Compound; Space group; Functional; Remark; Result
In3Ga2Sn4; No. 15; DFT (r2SCAN); -; "minimum gallium–tin bond distance d_min 2.76 Å; minimum indium–gallium bond distance d_min 2.84 Å; minimum indium–tin bond distance d_min 3.01 Å"
Ti6BiN; R-3m; DFT (r2SCAN); -; "abs. cross section per particle volume (small sphere in water, 400–700 nm) 15 μm²/μm³; abs. cross section per particle volume (small sphere in water, 700–1350 nm) 4.1 μm²/μm³"
HfTi2Se; No. 63; DFT (r2SCAN); -; "optical reflectivity R at 450 nm 48 %; optical reflectivity R at 550 nm 51 %; optical reflectivity R at 633 nm 53 %; optical reflectivity R at 650 nm 53 %"
WSi; No. 129; DFT (r2SCAN); metallic, and in good metals electrons carry most of the heat; "electron thermal conductivity ke at 300 K (WF law) 48 W/mK; Pugh ratio (K/G) 1.41; P-wave velocity VP 6.30 km s⁻¹; speed of sound (transverse waves) 3.80 km s⁻¹; Debye-averaged speed of sound 4.20 km s⁻¹; θ_Debye 520 K; minimum lattice thermal conductivity κ_min 1.3 W/mK"
Sc3Ir2In; No. 123; DFT (r2SCAN); -; resistivity–mean free path product along the worst axis 25.9 ×10⁻¹⁶ Ω m²
RbYbZrF7; No. 63; hybrid DFT (HSE06); -; calculated minimum direct band gap 1.73 eV
Ta4Ir5Zn; No. 123; DFT (r2SCAN); -; "interband ε2 at 0.5 eV 44; interband ε2 at 0.75 eV 23; interband ε2 at 1 eV 12; interband ε2 at 1.25 eV 8.2; interband ε2 at 1.5 eV 9.0; interband ε2 at 2 eV 18"
La2Au5Al3; No. 72; DFT (r2SCAN); -; "bare conduction-electron plasma energy Ep 3.24 eV; minimum Drude plasma frequency over polarization directions 2.70 eV; lowest plasmon energy 11.00 eV; quasi-static Q_LSPR (−ε1/ε2) at 633 nm 0.78; αs (opaque sample) 33 %; VLT (10 nm film) 37 %"
Hf2TiO6; No. 136; DFT (r2SCAN); -; "conduction-band effective mass parallel to the ab plane 4.5 m_e; effective mass of electrons along the crystallographic c axis 2.4 m_e"
C17H12N2O3; No. 9; r2SCAN + spin-orbit coupling; -; "hole-band spin splitting 0.00 meV; SOC-induced conduction-band spin splitting 0.00 meV"
NiZn2; No. 63; DFT (r2SCAN); -; "EFG tensor eigenvalue Vzz for Ni -0.57 ×10²¹ V/m²; electric field gradient asymmetry η at the nickel nucleus 0.92; Ni quadrupolar coupling magnitude 2.22 MHz; highest Ni NQR frequency 1.26 MHz"
K3ReO2(CN)4; No. 2; DFT (r2SCAN); -; enthalpy of formation -0.64 eV per atom
LuNiO3; Imma; r2SCAN+U; -; volumetric mass density 9.01 g/cm^3
α-Ga2O3; No. 167; r2SCAN shifted to the HSE06 gap; -; "absorption threshold for vertical transitions at α = 1 μm⁻¹ 4.88 eV; calculated energy difference ΔE (absorption onset minus band gap) 0.25 eV; absorption threshold for vertical transitions at α = 10 μm⁻¹ 5.69 eV; coefficient of direct absorption for 589 nm light 0.00 per μm; theoretical maximum power conversion efficiency of a 0.5 μm thick solar cell from direct absorption 0.0 %"
Mn3Fe2RhAs3; No. 38; DFT (r2SCAN); -; g(EF) 0.38 per eV per atom
Ba3Cu2Sc2O5S2; No. 139; DFT (r2SCAN); -; "elastic constant C11 172 GPa; elastic constant C12 90.4 GPa; elastic constant C13 62.3 GPa; elastic constant C33 105 GPa; elastic constant C44 55.2 GPa; elastic constant C66 70.3 GPa"
La2Pd6B; R-3m; DFT (r2SCAN); -; volume 17.5 Å^3/atom
V3FeIr6; P21/m; DFT (r2SCAN); -; volume 13.7 Å^3/atom
C10H12N4O5S; P1; r2SCAN+rVV10; -; "n(C 2p) per atom summed over filled states 2.3; band center ε_2p − E_VBM of occupied C states -5.97 eV; n(H 1s) per atom summed over filled states 0.6; band center ε_1s − E_VBM of occupied H states -6.23 eV; n(O 2p) per atom summed over filled states 4.6; band center ε_2p − E_VBM of occupied O states -4.04 eV"
BaPdPt2; No. 166; DFT (r2SCAN); -; "bare plasma frequency ωpl 2.63 eV; rms electron group velocity at EF 2.92 ×10⁵ m/s; product of electrical resistivity ρ and carrier mean free path λ 24.3 ×10⁻¹⁶ Ω m²; minimum plasma frequency 1.28 eV; maximum Drude plasma frequency 3.09 eV; ρλ product along the best axis 18.1 ×10⁻¹⁶ Ω m²"
CaHfPd6; No. 123; DFT (r2SCAN); -; "real part of the dielectric function at 633 nm 20; imaginary part of the relative permittivity at 633 nm 23"
BaPt4Si4; No. 87; DFT (r2SCAN); -; mean imaginary part of the interband dielectric function from 800 to 2500 nm 14
BiMnO4; No. 63; r2SCAN+U shifted to the HSE06 gap; -; "refractive index extrapolated to infinite wavelength 2.38; optical permittivity ε_opt 5.68; real part of the complex refractive index at 589 nm 2.59; optical anisotropy Δn in the long-wavelength limit 0.192; birefringence at 589 nm 0.292; absorption threshold for vertical transitions at α = 1 μm⁻¹ 2.49 eV"
Rb3P2Br9; P-3m1; r2SCAN + spin-orbit coupling; -; "hole-band spin splitting 0.00 meV; k-linear spin-splitting coefficient of the valence band 0.00 eV Å; SOC-induced conduction-band spin splitting 0.00 meV; conduction band spin splitting parameter αc 0.00 eV Å"
NaPb2CeTe4; P2/m; r2SCAN+rVV10; -; "size of the spin moment per cerium atom with spin-orbit interaction included 1.02 μB; net spin moment with SOC 0.99 μB per formula unit"
Ba4PdSi3; No. 25; DFT (r2SCAN); -; volume 32.0 Å^3/atom
Bi2NiOsO8; No. 2; r2SCAN+U; -; "Bi 6s PDOS at EF (states/eV/Bi atom) 0.013; Bi 6p PDOS at EF (states/eV/Bi atom) 0.008; Ni 3d PDOS at EF (states/eV/Ni atom) 0.007; Os 5d PDOS at EF (states/eV/Os atom) 0.038; O 2p PDOS at EF (states/eV/O atom) 0.014"
Ti3Nb2Si4; P21/c; DFT (r2SCAN); -; "CIELAB lightness L* 76; CIE 1976 a* coordinate 3; colour coordinate b* 5; CIELAB chroma 6"
Ca3Ni2O7; No. 36; r2SCAN+U; -; g(EF) 0.14 per eV per atom
CuInAl; No. 129; DFT (r2SCAN); -; "n(Al 3p) per atom summed over filled states 2.2; centre of gravity of the occupied Al 3p states with respect to the Fermi energy -3.46 eV"
ScNiGaN; No. 129; DFT (r2SCAN); -; "elastic constant C11 205 GPa; elastic constant C12 122 GPa; elastic constant C13 111 GPa; elastic constant C33 268 GPa; elastic constant C44 50.7 GPa; elastic constant C66 105 GPa"
C14H10F4N2O4; No. 2; r2SCAN+rVV10; -; volume 9.4 Å^3/atom